CsCu(BF4)2 (R-3)
functional: HSE06
calculated band-gap energy: 4.30 eV

CsScTeSe (R3m)
functional: r2SCAN+rVV10
calculated band-gap energy: 1.15 eV

Na2RhO2F (P-3m1)
functional: HSE06
calculated band-gap energy: 3.34 eV

K3AgF4 (I4/mmm)
functional: r2SCAN
calculated band-gap energy: 2.92 eV

Rb2KInH6 (Fm-3m)
functional: HSE06
calculated band-gap energy: 2.93 eV

Sm3BiO7 (Cmcm)
functional: HSE06
remark: 4f levels left out
calculated band-gap energy: 2.68 eV

AgInAl4Se8 (C2)
functional: HSE06
calculated band-gap energy: 1.77 eV

C8H16N2O2 (P2_1/c)
functional: HSE06
calculated band-gap energy: 5.53 eV

C3H2N6O2 (P2_12_12_1)
functional: HSE06
calculated band-gap energy: 5.07 eV

C16H4F10N4 (P-1)
functional: HSE06
calculated band-gap energy: 3.30 eV

FeAuF6 (R-3)
functional: HSE06
calculated band-gap energy: 2.69 eV

Rh2Sn3S3 (R-3)
functional: HSE06
calculated band-gap energy: 1.00 eV

GaSeS (P1)
functional: HSE06
calculated band-gap energy: 1.84 eV

Cs2NaInF6 (Fm-3m)
functional: HSE06
calculated band-gap energy: 7.82 eV

HfV2O6 (C2/m)
functional: HSE06
calculated band-gap energy: 2.96 eV

K2LiCuF6 (Fm-3m)
functional: HSE06
calculated band-gap energy: 3.96 eV

Lu2PoS2 (Immm)
functional: r2SCAN+rVV10
calculated band-gap energy: 1.64 eV

CaGa4O7 (Pmn21)
functional: HSE06
calculated band-gap energy: 4.47 eV

Cs3TmBi2Se6 (C2/m)
functional: HSE06
remark: 4f levels left out
calculated band-gap energy: 2.34 eV

LiY2AgSe4 (P2/m)
functional: r2SCAN
calculated band-gap energy: 1.82 eV

Rb2PdF6 (P63mc)
functional: HSE06
calculated band-gap energy: 4.67 eV

La3YRh8 (R3m)
functional: r2SCAN
calculated band-gap energy: 0.00 eV

La4Ag2N (I4/mmm)
functional: r2SCAN
calculated band-gap energy: 0.00 eV

Sr2MnMoO6 (P21/c)
functional: HSE06
calculated band-gap energy: 2.14 eV